DFT results

tetragonal La₂CH₂ in I4̄m2, under 6 GPa pressure / HSE06 / theoretical band gap 0.00 eV
rhombohedral LuAl₂BO₆ in R32 / HSE06@PBE / theoretical band gap 5.12 eV
MgAlSe2I in P2/m, +1.8% shear strain between [001] and [010] / GW (G0W0 from PBEsol) / theoretical band gap 2.11 eV
HfZrSiGeTe₈, isolated sheet, uniaxial ε = -1% along the shortest lattice translation / r2SCAN / theoretical band gap 0.94 eV
KMgF₃ fluoroperovskite, ε_biax = +3.6% in the (001) plane, all other strains zero / PBE0@PBE / theoretical band gap 9.46 eV
tetragonal Sn₂AlTaO₆ in P4/mmm / MS2 / theoretical band gap 1.12 eV
trigonal MgCdZn₂O₄ in P3m1, under biaxial strain of +2.25% in the (112̄0) plane / PBE0@PBE / theoretical band gap 2.65 eV
rhombohedral Ti₃VC₂N₂ in R3m, ε_biax = -4.5% in the (0001) plane, all other strains zero / r2SCAN / theoretical band gap 0.00 eV